Formula & Case & Functional & Remark & Valence-band shift ΔEv relative to the undoped crystal, aligned at the host cores [eV] & Unfolded spectral weight of the valence band maximum [%] & Fraction of the valence band edge state on germanium [%] & VBM exchange splitting ΔEex (minority − majority) [eV] \\
\hline
AlN (P63mc) with Ge on 2.78% of the Al sites (1.3×10²¹ cm⁻³) & periodic array of neutral dopants, at the undoped r2SCAN lattice, no spin-orbit coupling & LAK on r2SCAN geometries & not checked against measurements & 0.003 & 95 & 0.8 & 0.038 \\